Computed values

Si migration along the Si⁰–Si²⁺–O path at a rough Si(001)/SiO2 interface (entry 30, Si–Si bond length 2.35 Å, Si–O–Si bond angle 144°) | HSE06 (CP2K, on a learned potential's structure) | defect formation energy E_form, taking the atom in crystalline silicon as the reference: 5.01 eV